We ran r²SCAN on the 11 O atoms (those within 4 Å of the defect) at an O vacancy (charge 0; the missing O was bonded to 1 In and 3 Zn; nearest metals Zn at 1.7 Å, Zn at 1.8 Å, Zn at 2.1 Å, In at 2.2 Å and Zn at 2.9 Å) in amorphous In-Zn oxide (In:Zn = 1:5) (remark: not checked against measurements; a learned potential made the glass; it may ionize in a larger cell) and found that its mean initial-state chemical shift in O 1s binding energy with respect to the same sites in the defect-free host is 0.13 eV.

We ran harmonic transition-state theory on r2SCAN+rVV10//rev-vdW-DF2 on the conversion of Ta(CH₃CH(CH₂)CH₃)(CH₃)₃Cl* to Ta(CH₃)₃Cl* plus CH₃CH(CH₂)CH₃* on the Al₃Ta(110) slab terminated by aluminum (remark: the same calculation in rev-vdW-DF2 missed its lab check on barriers) and found that its base-10 logarithm of the forward reaction rate constant in s⁻¹ at 200 °C is 7.4, its base-10 logarithm of the forward reaction rate constant in s⁻¹ at 300 °C is 8.2, its base-10 logarithm of the forward reaction rate constant in s⁻¹ at 400 °C is 8.9 and its base-10 logarithm of the per-site reverse rate constant in s⁻¹ at 300 °C and unit coverages is -3.4.

We ran HSE06 on the (Hᵢ + N_O) complex in N2 O1 Si2 (Cmc2₁, No. 36) (charge +1, spin 1/2, about Cs symmetry, nucleus: Si with 1 O at 1.62 Å and 3 N at 1.71 to 1.74 Å, 3.64 Å from the atom with the most spin, mean of 2 alike) (remark: the isotropic part lacks core polarization) and found that its Si-29 contact hyperfine constant is 5.07 MHz and its ²⁹Si anisotropic HFCC A_aniso (A∥ = A_iso + 2A_aniso) is -0.15 MHz.

When H2S adsorbed on α-cristobalite SiO2(101) with 4.9 Si-CH3 per nm² (coverage 0.61 per nm², intact) is calculated with r2SCAN+rVV10, the Bader net charge on the adsorbed molecule or its fragments is 0.00 e and the vacuum level shift upon adsorption is 0.20 eV.

When the reaction H* + H* → H2(g) (recombinative desorption) at neighbouring atoms of two dimers in one row (Ge-H and Ge-H) on otherwise clean Ge(001)-2×1 with its in-plane lattice constant strained by +1.5% (surface supercell of 2.64 nm²) is calculated with RPBE//r2SCAN+rVV10 (remark: not checked against measurements), the E_rxn to fully separated products is 0.50 eV, the ΔE_r to the adsorbed product state, prior to desorption is 0.52 eV and the E_des (product) is -0.02 eV.

We ran harmonic transition-state theory on RPBE//rev-vdW-DF2 on the surface reaction N₂H₄(ads) + Cl(ads) → NH₂NH(ads) + HCl(ads) on Rh(111) and found that its base-10 logarithm of the per-site forward rate constant in s⁻¹ at 200 °C and unit coverages is 1.5, its base-10 logarithm of the per-site forward rate constant in s⁻¹ at 300 °C and unit coverages is 3.5, its base-10 logarithm of the per-site forward rate constant in s⁻¹ at 400 °C and unit coverages is 4.9 and its base-10 logarithm of the per-site reverse rate constant in s⁻¹ at 300 °C and unit coverages is 10.0.

We ran scalar-relativistic MP2 on the F + Mg system (two neutral atoms in free space) (lowest electronic state found, head-on collision, vs. center-of-mass energy) (remark: not checked against measurements) and found that its distance of closest approach r_0 at E = 1000 eV is 0.3152 Å and its distance of closest approach r_0 at E = 3000 eV is 0.1839 Å.

We ran r2SCAN+rVV10 on a Cl atom (in Cl3Hf; bonded to Hf; one of 2 alike) of the adsorbed product of the step O-H* + HfCl4 → O-HfCl3* + HCl on hydroxylated β-Ga₂O₃(010) surface with 5.8 terminal and 5.8 bridging OH groups per nm² (areal coverage of 0.73 per square nanometer) (remark: the product may have lower forms) and found that its Cl–Hf bond length is 2.38 Å and its height above the topmost non-hydrogen atom of the adsorbate-free surface is 2.4 Å.